First-principles data

trigonal Al3PAs2 [#156], (11-20) slab, 8.0-Å-thick slab | r2SCAN+D3(BJ) (remark: doubtful: it includes the strain energy of another functional's geometry) | surface energy 1.03 J/m2
IrCoNiSi6 [P3m1], (11-20) surface, 3.9 Å film | GGA-PBEsol | surface energy 1.63 J/m2
α-NaFeO2-type HfSrN2 [#166], (11-20) slab, 4.9-Å-thick slab | LDA | surface energy 2.23 J/m2
beta-SrSi2 [I41/amd], (110) surface, 4.7 Å film | GGA-PBE | surface energy 0.61 J/m2
orthorhombic calcium tin oxide, (001) slab, 11.2-Å-thick slab | LDA (remark: doubtful: it includes the strain energy of another functional's geometry) | surface energy 1.60 J/m2
hexagonal titanium monosilicide [#194], (10-10) slab, 5.9-Å-thick slab | GGA-PBE (remark: doubtful: it includes the strain energy of another functional's geometry) | surface energy 1.35 J/m2
orthorhombic AlAgCo4Ti2 [#65], (100) slab, 6.0-Å-thick slab | GGA-PBE (remark: doubtful: it includes the strain energy of another functional's geometry) | surface energy 2.20 J/m2
orthorhombic MoTa [#65], (100) slab, 6.4-Å-thick slab | EAM (force field) | surface energy 2.49 J/m2
ThCr2Si2-type Co2SrP2, (101) slab, 3.5-Å-thick slab | GGA-PBEsol | surface energy 1.39 J/m2
TiSiC2 [P63mc], (11-20) surface, 4.8 Å film | GGA-PBE (remark: doubtful: it includes the strain energy of another functional's geometry) | surface energy 2.10 J/m2
tetragonal strontium magnesium tungstate, (100) slab, 5.6-Å-thick slab | MACE-MPA-0 (machine-learned potential) | surface energy 1.12 J/m2
Li2O [Fm-3m], (110) surface, 11.5 Å film | GGA-PBEsol (remark: doubtful: it includes the strain energy of another functional's geometry) | surface energy 1.01 J/m2
rhombohedral Pb4S3Se [#166], (11-20) slab, 10.5-Å-thick slab | GGA-PBE (remark: doubtful: it includes the strain energy of another functional's geometry) | surface energy 0.43 J/m2
Ga3AlN4 [P3m1], (11-20) surface, 8.0 Å film | WC (remark: doubtful: it includes the strain energy of another functional's geometry) | surface energy 2.03 J/m2
rutile chromium dioxide [#136], (100) slab, 4.4-Å-thick slab | GGA-PBE (remark: doubtful: it includes the strain energy of another functional's geometry) | surface energy 0.97 J/m2
w-indium(III) nitride, (10-10) slab, 12.3-Å-thick slab | GGA-PBE (remark: doubtful: it includes the strain energy of another functional's geometry) | surface energy 1.29 J/m2